DFT results

Crystal	Space group	Theory	Result
Ag₂Cu₂La₃	C2/m, #12	DFT-r2SCAN	4d orbital population per Ag atom (occupied states) 9.7; mean energy of the filled silver 4d states measured from the Fermi level -5.27 eV
YCo2Zn9	I41/amd	DFT-r2SCAN	4d orbital population per Y atom (occupied states) 2.8; mean energy of the filled yttrium 4d states measured from the Fermi level -2.14 eV; 3d orbital population per Co atom (occupied states) 8.0; mean energy of the filled cobalt 3d states measured from the Fermi level -2.17 eV; 3d orbital population per Zn atom (occupied states) 10; mean energy of the filled zinc 3d states measured from the Fermi level -7.57 eV
CeTl₃I₇	Cm, #8	r2SCAN+rVV10	5p orbital population per I atom (occupied states) 5.2; mean energy of the filled iodine 5p states measured from the valence band edge -1.70 eV
Ni₆CrNb	Pmm2, #25	DFT-r2SCAN	4d orbital population per Nb atom (occupied states) 4.4; mean energy of the filled niobium 4d states measured from the Fermi level -3.33 eV; 3d orbital population per Cr atom (occupied states) 5.1; mean energy of the filled chromium 3d states measured from the Fermi level -2.34 eV; 3d orbital population per Ni atom (occupied states) 8.8; mean energy of the filled nickel 3d states measured from the Fermi level -2.13 eV
GaAl7N8	Cm	DFT-r2SCAN	4s orbital population per Ga atom (occupied states) 0.7; mean energy of the filled gallium 4s states measured from the valence band edge -6.90 eV; 4p orbital population per Ga atom (occupied states) 1.0; mean energy of the filled gallium 4p states measured from the valence band edge -2.88 eV; 3p orbital population per Al atom (occupied states) 0.8; mean energy of the filled aluminum 3p states measured from the valence band edge -3.02 eV
GaV4N2S	P-6m2	DFT-r2SCAN	4s orbital population per Ga atom (occupied states) 1.2; mean energy of the filled gallium 4s states measured from the Fermi level -6.37 eV; 4p orbital population per Ga atom (occupied states) 2.3; mean energy of the filled gallium 4p states measured from the Fermi level -2.97 eV; 3d orbital population per V atom (occupied states) 3.7; mean energy of the filled vanadium 3d states measured from the Fermi level -2.52 eV
Ag₂Ca₅	C2/c, #15	DFT-r2SCAN	4d orbital population per Ag atom (occupied states) 9.9; mean energy of the filled silver 4d states measured from the Fermi level -5.17 eV
Ta₄CN	C2/m, #12	DFT-r2SCAN	5d orbital population per Ta atom (occupied states) 3.6; mean energy of the filled tantalum 5d states measured from the Fermi level -3.24 eV; 2p orbital population per C atom (occupied states) 3.3; mean energy of the filled carbon 2p states measured from the Fermi level -5.34 eV; 2p orbital population per N atom (occupied states) 4.1; mean energy of the filled nitrogen 2p states measured from the Fermi level -6.95 eV
V₂Ba₃Li₂O₇Cl₄	C2/m, #12	DFT-r2SCAN	5p orbital population per Ba atom (occupied states) 6.0; mean energy of the filled barium 5p states measured from the valence band edge -10.36 eV; 3d orbital population per V atom (occupied states) 3.0; mean energy of the filled vanadium 3d states measured from the valence band edge -3.04 eV; 2p orbital population per O atom (occupied states) 4.9; mean energy of the filled oxygen 2p states measured from the valence band edge -2.02 eV
GaCu₂Li₄Ge	P4̄m2, #115	DFT-r2SCAN	3d orbital population per Cu atom (occupied states) 9.7; mean energy of the filled copper 3d states measured from the Fermi level -3.07 eV; 4s orbital population per Ga atom (occupied states) 1.4; mean energy of the filled gallium 4s states measured from the Fermi level -6.45 eV; 4p orbital population per Ga atom (occupied states) 3.0; mean energy of the filled gallium 4p states measured from the Fermi level -2.16 eV
Pt₃BiO₆	Cmmm, #65	DFT-r2SCAN	6s orbital population per Bi atom (occupied states) 1.8; mean energy of the filled bismuth 6s states measured from the Fermi level -10.21 eV; 6p orbital population per Bi atom (occupied states) 1.3; mean energy of the filled bismuth 6p states measured from the Fermi level -5.55 eV; 5d orbital population per Pt atom (occupied states) 8.0; mean energy of the filled platinum 5d states measured from the Fermi level -3.85 eV
CuBiKCl₅	C2/c, #15	r2SCAN+rVV10	3p orbital population per K atom (occupied states) 6.0; mean energy of the filled potassium 3p states measured from the valence band edge -13.50 eV; 6s orbital population per Bi atom (occupied states) 2.0; mean energy of the filled bismuth 6s states measured from the valence band edge -10.71 eV; 6p orbital population per Bi atom (occupied states) 1.8; 3d orbital population per Cu atom (occupied states) 9.8